DFT results

compound	space group	system	theory	remark	result
orthorhombic Al5 Ru6 Ta1	Cmmm, orthorhombic	neutral vacant Ru site (next to 6 Al, 6 Ru and 2 Ta), supercell of 36 atoms	DFT-HSE06	-	electronic DOS in a window of about ±0.4 eV centered on the Fermi energy 0.428 states/eV per atom
orthorhombic Mo2 Si8 V1 W1 (010)	Cmm2, orthorhombic	3.9 Å slab	DFT-r2SCAN	-	γ_surf 2.4 J m-2
monoclinic Cu1 La1 Pd1 Sn2 (010)	P2₁/m, monoclinic	8.9 Å slab	DFT-PBEsol	-	work function 4.1 eV
CaCo2B2N	I4/mmm	(100) surface, 3.4 Å film	r²SCAN+rVV10	-	net spin moment 0.4 μB per atom
Cu3 Ga2 Pd4	-	thin film exposing the (101̄0) face, thickness t ≈ 7 Å (ordered-cell indices)	DFT-HSE06	-	work function 4.4 eV
orthorhombic Bi1 O8 Sb1 Y2	Cmmm, orthorhombic	neutral vacant O site (next to 1 Sb and 2 Y), 24-atom host supercell, chemical potentials taken from the elemental phases	DFT-PBEsol	-	formation energy E_f 2.5 eV
tetragonal Cu2 Hg1 S4 Si1	I4̄2m, tetragonal	-	DFT-HSE06	-	calculated minimum direct energy gap 1.635 eV
orthorhombic Au1 Cs1 P1 Rb1	Ama2, orthorhombic	-	BLYP	-	atomic volume 37 Å3/atom
hexagonal C2 Si1 V3	P6₃/mmc, hexagonal	Al atom occupying a Si lattice site, 1 out of 8	DFT-r2SCAN	-	electronic DOS in a window of about ±0.4 eV centered on the Fermi energy 0.636 states/eV per atom
orthorhombic In2 N1 P1	Pmm2, orthorhombic	S atom occupying a N lattice site (site 2 of 2), 1 out of 6	DFT-r2SCAN	-	a 3.930 Å; length of lattice vector b 11.78 Å; lattice constant c 5.477 Å; average bond length at the dopant site (4 nearest neighbors) 2.600 Å; lattice volume change on a per-atom basis 5.258 %
orthorhombic Gd2 Mg3 Ni2	Cmmm, orthorhombic	-	HISS	-	electronic DOS in a window of about ±0.2 eV centered on the Fermi energy 0.429 states/eV per atom; degree of spin polarisation around E_F 7.58 %; largest on-site spin moment 7.159 μ_B
tetragonal Cr1 F6 Fe1 Tl2	I4/mmm, tetragonal	Zn atom occupying a Tl lattice site, 1 out of 6	MS1	doubtful: it includes the strain energy of another functional's geometry	energy of substitution 1.7 eV
tetragonal Br2 Cs1 F2 Rb1 (100)	I4mm, tetragonal	8.3 Å slab	DFT-r2SCAN	-	electron affinity (EA) 3.0 eV
AuIn2Sn2Sb	R-3m	-	DFT-PBEsol	doubtful	electronic DOS in a window of about ±0.4 eV centered on the Fermi energy 0.504 states/eV per atom
tetragonal Ga2 Sc1 Zn2 (100)	I4/mmm, tetragonal	3.9 Å slab	HISS	-	electronic DOS in a window of about ±0.2 eV centered on the Fermi energy 0.257 states/eV per atom
orthorhombic O4 Sc2 Y1	Cmcm, orthorhombic	N atom occupying an O lattice site (next to 2 Sc and 2 Y), 1 out of 24	DFT-HSE06	-	electronic DOS in a window of about ±0.4 eV centered on the Fermi energy 0.102 states/eV per atom